{"compound": "InGaSbAs3", "space_group": "P3m1, no. 156", "system": "lattice parameters set to InGaAlAs3 values", "method": "DFT (PBE)", "mean nearest-neighbour (NN) spacing [Å]": 2.506, "mean distance between the antimony site and the 4 closest atoms [Å]": 2.680}